Al₂GaSb₃ (I4̄m2); r2SCAN+rVV10; mean atomic volume 28.9 Å^3/atom
VNbLaBaO₆ (P4̄2₁m); r²SCAN; mean atomic volume 13.0 Å^3/atom
Al6TeO12 (P-31c); HSE06; mean atomic volume 8.8 Å^3/atom
Hf₃LiS₆ (P3̄m1); r2SCAN+rVV10; mean atomic volume 20.2 Å^3/atom
CoRe₃W (Amm2); r²SCAN; mean atomic volume 14.2 Å^3/atom
Ba3GeO (Pnma); r²SCAN; mean atomic volume 31.1 Å^3/atom
FeSrLiAs₂ (Cccm); r²SCAN; mean atomic volume 20.9 Å^3/atom
BeHf₂B (Amm2); r²SCAN; mean atomic volume 14.1 Å^3/atom
Nb₅Ba₃O₁₄N (Pc); r2SCANh; mean atomic volume 14.1 Å^3/atom
ordered Ta₂.₅Nb₀.₅Re₂ (P4/mmm); r²SCAN; mean atomic volume 16.5 Å^3/atom
AlSn₂Ge₂TaO₁₂ (Cmm2); r²SCAN; mean atomic volume 10.5 Å^3/atom
Y4N3 (R-3m); optB86b-vdW; mean atomic volume 17.1 Å^3/atom
Bi₂As₂O₅S (P1̄); r2SCAN+D4; mean atomic volume 17.0 Å^3/atom
Al₃AsSe₃ (R3m); r2SCAN+rVV10; mean atomic volume 23.6 Å^3/atom
V₂TiCrRbO₈ (P1̄); r2SCAN+U; mean atomic volume 11.5 Å^3/atom
V₂Cu₅NaS₈ (P4̄2m); r²SCAN; mean atomic volume 21.1 Å^3/atom